Calculated properties

Q: What does rev-vdW-DF2 give for bond scission in CHNH2* giving NH2* and CH* on C49-TiSi2(021) terminated by Si atoms (lattice constants a < c < b) (remark: this method missed its lab check)?
A: The activation energy from the adsorbed reactant is 1.13 eV.

Q: What does optB88-vdW//rev-vdW-DF2 give for the reaction CH3N* → CH2N* + H* on Mo/Si-terminated tetragonal MoSi2(110) (remark: the same calculation in rev-vdW-DF2 missed its lab check)?
A: The activation energy from the adsorbed reactant is 0.84 eV.

Q: What does optB88-vdW//rev-vdW-DF2 give for Ru–H bond cleavage in adsorbed RuH, leaving Ru* and H*, on RuAl(100) with Al termination (remark: the same calculation in rev-vdW-DF2 missed its lab check)?
A: The activation energy from the adsorbed reactant is 0.75 eV.

Q: What does r²SCAN+rVV10//rev-vdW-DF2 give for the reaction iPr-amd* → CH3CH(CH3)NC(CH2)NCH(CH3)CH3* + H* on Ni/Si-terminated NiSi(111) (iPr-amd: N,N'-diisopropylacetamidinate) (remark: the same calculation in rev-vdW-DF2 missed its lab check)?
A: The activation energy from the adsorbed reactant is 1.40 eV.

Task: estimate the RPBE//rev-vdW-DF2 result for the reaction CH2NH2* → CH2* + NH2* on Ru/Si-terminated CsCl-type RuSi(110) (remark: the barrier may be too low, as DFT didn't follow the whole path).
Answer: activation energy from the adsorbed reactant 1.19 eV

Q: What does optB88-vdW//rev-vdW-DF2 give for the reaction Ir(chd)* → Ir* + chd* on Ir(211) (chd: 1,3-cyclohexadiene) (remark: the same calculation in rev-vdW-DF2 missed its lab check; the barrier may be far too high, as the path may not begin at the reactant's lowest pose; DFT didn't follow the whole path)?
A: The activation energy from the adsorbed reactant is 0.80 eV.

Q: What does rev-vdW-DF2 give for the reaction Ru(C2H5)Cp(CO)2* → RuCp(CO)2* + C2H5* on Ru(0001) precovered with 7.5 H per nm² (1.59 nm² cell) (remark: this method missed its lab check on clean surfaces' barriers)?
A: The activation energy from the adsorbed reactant is 0.61 eV, the apparent activation energy relative to the gas-phase reactant is -1.99 eV and the ΔΔE_TS (covered − clean, each vs. gas phase) is 0.38 eV.

Q: What does r²SCAN+rVV10//rev-vdW-DF2 give for the reaction HfBr* → Hf* + Br* on Si-terminated HfSi(210) (axes b < c < a) (remark: the same calculation in rev-vdW-DF2 missed its lab check; the top lies below the separated reactants or products)?
A: The activation energy from the adsorbed reactant is 1.14 eV.

Task: estimate the optB88-vdW//rev-vdW-DF2 result for the reaction HCO* → CH* + O* on Rh(111) precovered with 7.9 O per nm² (1.01 nm² cell) (remark: the same calculation in rev-vdW-DF2 missed its lab check on clean surfaces' barriers; the layer rearranges into a higher form than its reference, and a lower one may exist; the search may have missed a lower arrangement of the layer).
Answer: activation energy from the adsorbed reactant 1.97 eV, reverse E_a relative to isolated adsorbed products 1.26 eV and ΔΔE_TS (covered − clean, each vs. gas phase) 1.56 eV

Q: What does optB88-vdW//rev-vdW-DF2 give for the dissociation of adsorbed CH2CCHC into adsorbed CHCCHC and H on the Al/Ir-terminated IrAl(110) surface (remark: the same calculation in rev-vdW-DF2 missed its lab check)?
A: The activation energy from the adsorbed reactant is 0.89 eV.

Task: estimate the RPBE//rev-vdW-DF2 result for the decomposition of adsorbed SiCl2N(C(CH3)(NCH(CH3)2))(CH(CH3)2) to adsorbed SiClN(C(CH3)(NCH(CH3)2))(CH(CH3)2) and an adsorbed chlorine atom on the silicon-terminated (111) surface of CoSi2.
Answer: activation energy from the adsorbed reactant 0.44 eV

Q: What does optB88-vdW//rev-vdW-DF2 give for the decomposition of surface-bound SiHBr3 to surface-bound SiBr3 and hydrogen adatom on Mo(110) (remark: the same calculation in rev-vdW-DF2 missed its lab check; it probably has a faster way to split; the saddle is mainly another motion than the bond's breaking; further bonds break past the saddle)?
A: The activation energy from the adsorbed reactant is 0.18 eV and the apparent activation energy relative to the gas-phase reactant is -0.86 eV.

Q: What does r²SCAN+rVV10//rev-vdW-DF2 give for SiHCl2* -> SiHCl* + Cl* on δ-Ni2Si(100) with Ni termination, in the b < a < c setting (remark: the same calculation in rev-vdW-DF2 missed its lab check)?
A: The activation energy from the adsorbed reactant is 0.26 eV.

Q: What does r²SCAN+rVV10//rev-vdW-DF2 give for the decomposition of surface-bound BI3 to surface-bound BI2 and iodine adatom on Cu(111) (remark: the same calculation in rev-vdW-DF2 missed its lab check)?
A: The activation energy from the adsorbed reactant is 0.00 eV and the apparent activation energy relative to the gas-phase reactant is -2.50 eV.

Task: estimate the r²SCAN+rVV10//rev-vdW-DF2 result for the reaction Ni(Cp)* → Ni(cyclo[CCHCHCHCH])* + H* on Al/Ni-terminated NiAl(110) (remark: the same calculation in rev-vdW-DF2 missed its lab check).
Answer: activation energy from the adsorbed reactant 1.90 eV

Q: What does optB88-vdW//rev-vdW-DF2 give for the reaction Al(N(CH3)2)(C2H5)2* → Al(C2H5)2* + N(CH3)2* on Al/Sc-terminated Al3Sc(111) (remark: the same calculation in rev-vdW-DF2 missed its lab check)?
A: The activation energy from the adsorbed reactant is 0.66 eV and the apparent activation energy relative to the gas-phase reactant is -1.28 eV.

Q: What does RPBE//rev-vdW-DF2 give for the reaction CH3NH2* → CH3NH* + H* on Al/Rh-terminated RhAl(110)?
A: The activation energy from the adsorbed reactant is 1.19 eV and the apparent activation energy relative to the gas-phase reactant is 0.70 eV.

Q: What does optB88-vdW//rev-vdW-DF2 give for the reaction SiN* → N* + Si* on Si-terminated MnP-type RhSi(011) (axes b < a < c) (remark: the same calculation in rev-vdW-DF2 missed its lab check)?
A: The activation energy from the adsorbed reactant is 1.26 eV.

Task: estimate the optB88-vdW//rev-vdW-DF2 result for the reaction Al(Me-amd)(CH3)* → Al(CH3)* + Me-amd* on Al-terminated θ-CuAl2(001) (Me-amd: N,N'-dimethylacetamidinate) (remark: the same calculation in rev-vdW-DF2 missed its lab check).
Answer: activation energy from the adsorbed reactant 0.59 eV

Q: What does r²SCAN+rVV10//rev-vdW-DF2 give for MoO2(HCl)NCl_ads → MoO2NCl_ads + HCl_ads on Mo2N(001) (β phase, Mo/N surface termination) (remark: the same calculation in rev-vdW-DF2 missed its lab check; only an estimate, as no saddle converged)?
A: The activation energy from the adsorbed reactant is 0.19 eV.

Q: What does r²SCAN+rVV10//rev-vdW-DF2 give for cleavage of SiH2SiH2* into 2 SiH2* on Si-terminated WSi2(112) in its tetragonal phase (remark: the same calculation in rev-vdW-DF2 missed its lab check)?
A: The activation energy from the adsorbed reactant is 0.89 eV.

Q: What does r²SCAN+rVV10//rev-vdW-DF2 give for the reaction CH3NC(CH3)O* → CH3C(O)NCH2* + H* on Ni(111) (remark: the same calculation in rev-vdW-DF2 missed its lab check)?
A: The activation energy from the adsorbed reactant is 0.65 eV.

Task: estimate the r²SCAN+rVV10//rev-vdW-DF2 result for the reaction cyclo[CCH2CCHCHCHCHCH]* → cyclo[CCCH2CCHCHCHCH]* + H* on Si-terminated PtSi(011) (axes b < a < c) (remark: the same calculation in rev-vdW-DF2 missed its lab check).
Answer: activation energy from the adsorbed reactant 1.27 eV

Q: What does rev-vdW-DF2 give for the dissociation of adsorbed AlH2 into adsorbed AlH and H on the Al/Co-terminated CoAl(110) surface (remark: this method missed its lab check)?
A: The activation energy from the adsorbed reactant is 0.03 eV.